DFT results

Compound; Space group; Functional; Permittivity at 633 nm (ε1); Permittivity at 633 nm (ε2)
TmPdSn; P-62m; r2SCAN meta-GGA; -2.7; 18
Y7In3C2; Cmmm; r2SCAN meta-GGA; 8.4; 21